Calculations on ScAgSe2 (P-3m1) with r2SCANh yield a calculated band gap of 1.57 eV.

With an optimally tuned hybrid with spin-orbit coupling, we obtain for GaZnAgSe3 (Cm) a calculated band gap of 1.44 eV.

Calculations on Sc6Al2N (Fm-3m) with GGA-PBEsol yield a calculated band gap of 0.00 eV.

With r²SCAN, we obtain for Rh6SrSi4 (P-6m2) a calculated band gap of 0.00 eV.

With r2SCANh, we obtain for Bi2O5S (P1) a calculated band gap of 3.21 eV.

With r²SCAN, we obtain for La5Sb3 (P63/mcm) a calculated band gap of 0.00 eV.

Calculations on NaGaO2 (sodium gallate) (Pna2_1) with HSE yield a calculated band gap of 4.64 eV.

With HSE, we obtain for PtCuBiS3 (P2_12_12_1) a calculated band gap of 1.28 eV.